DFT results

## CsCl-type CsBr (space group Pm-3m), neutral Br interstitial, 32-atom cell, Br-rich
MACE-MPA-0 (machine-learned potential) results
formation energy: 0.44 eV

## ZrTi3O8 (space group C222), neutral Ti vacancy (site 2 of 2), 36-atom cell, from the pure elements
DFT-r2SCAN results
remark: doubtful: it includes the strain energy of another functional's geometry
formation energy: 16.52 eV

## K₃TaSb₂O₉ (space group P3̄m1, trigonal), neutral antimony vacancy defect, 30-atom cell, chemical potentials of the pure elements
DFT-PBEsol results
remark: doubtful: it includes the strain energy of another functional's geometry
formation energy: 13.16 eV

## G-phase V₆Ni₁₆Si₇, neutral silicon vacancy defect (site 2 of 2), 29-atom cell, chemical potentials of the pure elements
PET-OMat-S (machine-learned potential) results
formation energy: 2.70 eV

## tellurium-I, neutral single vacancy, referenced to the elemental phases, 27 atoms per supercell, biaxial ε∥ = +1% in (0001)
r2SCAN+rVV10 results
remark: doubtful: it includes the strain energy of another functional's geometry
formation energy: 1.03 eV
measured: Te (P3121): vacancy formation energy = 0.8 eV (single crystal, approximate, from quenched-in acceptor concentration attributed to vacancies, quenching)

## Mg₂GeSiO₆ (space group R3, rhombohedral), neutral silicon-on-germanium antisite defect, 40-atom cell, chemical potentials of the pure elements
DFT-PBE results
formation energy: -2.86 eV

## half-Heusler YPdSb, neutral antimony vacancy defect, 24-atom cell, chemical potentials of the pure elements
LAK results
remark: doubtful: it includes the strain energy of another functional's geometry
formation energy: 3.82 eV

## Ga4Al4P5As3 (space group Cm), neutral H interstitial, 32-atom cell, from the pure elements
DFT-r2SCAN results
remark: doubtful
formation energy: 2.16 eV

## PtPdGeSi (space group Pmn2₁, orthorhombic), neutral palladium vacancy defect, 32-atom cell, chemical potentials of the pure elements
PET-OMAD-S (machine-learned potential) results
formation energy: 1.60 eV

## SnSi₁₁ (space group R3, rhombohedral), neutral silicon vacancy defect (site 2 of 7), Si-rich environment, 24 atoms per supercell
DFT-r2SCAN results
formation energy: 3.51 eV

## aluminum antimonide (space group F4̄3m, cubic), neutral antimony-on-aluminum antisite defect, Sb-rich environment, 54 atoms per supercell
DFT-r2SCAN results
remark: doubtful: it includes the strain energy of another functional's geometry
formation energy: 1.59 eV

## WRu (space group P-6m2), neutral Ru-on-W antisite, 36-atom cell, Ru-rich
DFT-PBE results
remark: doubtful: it includes the strain energy of another functional's geometry
formation energy: -0.57 eV